Calculated properties

crystal, space group, case, method, remark, result
ZnTe, F-43m, "P on Te's site next to a vacancy of Zn, in its lowest form at each charge", r2SCAN meta-GGA, the pair may not be bound; not checked against measurements, "lowest principal value of the defect elastic dipole, q = -2, Fermi energy at the valence-band maximum (expansion positive) -8.7 eV; second-largest principal value of the elastic dipole tensor Pij at q = -2 with the Fermi level at the valence band edge (positive sign for expansion) -8.1 eV; largest elastic dipole eigenvalue at charge -2, Fermi energy at the valence-band maximum (positive if the lattice expands) -8.1 eV"
cassiterite (SnO2), -, "Ga–Ga complex (GaSn–GaSn), in its lowest form at each charge", r2SCAN meta-GGA, the pair may not be bound; not checked against measurements, "lowest principal value of the defect elastic dipole, q = -2, Fermi energy at the valence-band maximum (expansion positive) -15.2 eV; second-largest principal value of the elastic dipole tensor Pij at q = -2 with the Fermi level at the valence band edge (positive sign for expansion) -8.6 eV; largest elastic dipole eigenvalue at charge -2, Fermi energy at the valence-band maximum (positive if the lattice expands) -8.4 eV"
c-Si, -, "vacancy–Se complex (VSi–SeSi), in its lowest form at each charge", DD-r2SCAN, -, "lowest principal value of the defect elastic dipole, q = -1, Fermi energy at the valence-band maximum (expansion positive) -16.2 eV; second-largest principal value of the elastic dipole tensor Pij at q = -1 with the Fermi level at the valence band edge (positive sign for expansion) -5.4 eV; largest elastic dipole eigenvalue at charge -1, Fermi energy at the valence-band maximum (positive if the lattice expands) -4.0 eV"
3C-SiC, -, "vacancy–Sb complex (VSi–SbSi), in the lowest form on its migration path", DFT (PBEsol), not checked against measurements, "lowest principal value of the defect elastic dipole, q = +1, Fermi energy at the valence-band maximum (expansion positive) -19.8 eV; second-largest principal value of the elastic dipole tensor Pij at q = +1 with the Fermi level at the valence band edge (positive sign for expansion) -1.0 eV; largest elastic dipole eigenvalue at charge +1, Fermi energy at the valence-band maximum (positive if the lattice expands) 12.2 eV"
wurtzite AlN, -, "Mg–Mg complex (MgAl–MgAl), in its lowest form at each charge", r2SCAN meta-GGA, not checked against measurements, "lowest principal value of the defect elastic dipole, q = -1, Fermi energy at the valence-band maximum (expansion positive) 1.2 eV; second-largest principal value of the elastic dipole tensor Pij at q = -1 with the Fermi level at the valence band edge (positive sign for expansion) 19.3 eV; largest elastic dipole eigenvalue at charge -1, Fermi energy at the valence-band maximum (positive if the lattice expands) 19.7 eV"
monoclinic HfO2, -, "vacancy–Sr complex (VO–SrHf), in its lowest form at each charge", DD-r2SCAN, the supercell may bias an open shell's anisotropy; not checked against measurements, "lowest principal value of the defect elastic dipole, q = -1, Fermi energy at the valence-band maximum (expansion positive) 6.1 eV; second-largest principal value of the elastic dipole tensor Pij at q = -1 with the Fermi level at the valence band edge (positive sign for expansion) 11.4 eV; largest elastic dipole eigenvalue at charge -1, Fermi energy at the valence-band maximum (positive if the lattice expands) 19.1 eV"
quartz (SiO2), P3_221, "Sn–F complex (SnSi–FO), in its lowest form at each charge", DD-r2SCAN, not checked against measurements, "lowest principal value of the defect elastic dipole, q = +1, Fermi energy at the valence-band maximum (expansion positive) -4.8 eV; second-largest principal value of the elastic dipole tensor Pij at q = +1 with the Fermi level at the valence band edge (positive sign for expansion) 0.7 eV; largest elastic dipole eigenvalue at charge +1, Fermi energy at the valence-band maximum (positive if the lattice expands) 8.4 eV"
hexagonal La2O3, P-3m1, "Sr–Hf complex (SrLa–HfLa), in its lowest form at each charge", HSE06 hybrid DFT, not checked against measurements, "minimum principal component of the elastic dipole tensor for q = 0 (positive = expansive) -4.2 eV; intermediate eigenvalue of the elastic dipole tensor in charge state 0 (positive for lattice expansion) -2.9 eV; highest principal component of the elastic dipole tensor, P_max (charge state 0, positive for expansion of the host) 3.1 eV"
zincblende ZnS, F-43m, "vacancy–vacancy complex (VZn–VS), in its lowest form at each charge", DD-r2SCAN, not checked against measurements, "minimum principal component of the elastic dipole tensor for q = 0 (positive = expansive) 0.4 eV; intermediate eigenvalue of the elastic dipole tensor in charge state 0 (positive for lattice expansion) 2.8 eV; highest principal component of the elastic dipole tensor, P_max (charge state 0, positive for expansion of the host) 2.8 eV"
alpha-Al2O3, R-3c, "Zr–C complex (ZrAl–CO), in its lowest form at each charge", DD-r2SCAN, not checked against measurements, "lowest principal value of the defect elastic dipole, q = +1, Fermi energy at the valence-band maximum (expansion positive) 18.8 eV; second-largest principal value of the elastic dipole tensor Pij at q = +1 with the Fermi level at the valence band edge (positive sign for expansion) 24.4 eV; largest elastic dipole eigenvalue at charge +1, Fermi energy at the valence-band maximum (positive if the lattice expands) 35.2 eV"
wurtzite ZnO, -, "Re-on-Zn substitution (ReZn), in its lowest form at each charge", HSEsol, not checked against measurements, "lowest principal value of the defect elastic dipole, q = +2, Fermi energy at the valence-band maximum (expansion positive) 6.9 eV; second-largest principal value of the elastic dipole tensor Pij at q = +2 with the Fermi level at the valence band edge (positive sign for expansion) 10.6 eV; largest elastic dipole eigenvalue at charge +2, Fermi energy at the valence-band maximum (positive if the lattice expands) 17.5 eV"
hafnon (HfSiO4), -, "interstitial K (K_i), in the lowest form on its migration path", DFT (PBEsol), not checked against measurements, "lowest principal value of the defect elastic dipole, q = +1, Fermi energy at the valence-band maximum (expansion positive) 7.8 eV; second-largest principal value of the elastic dipole tensor Pij at q = +1 with the Fermi level at the valence band edge (positive sign for expansion) 23.2 eV; largest elastic dipole eigenvalue at charge +1, Fermi energy at the valence-band maximum (positive if the lattice expands) 24.8 eV"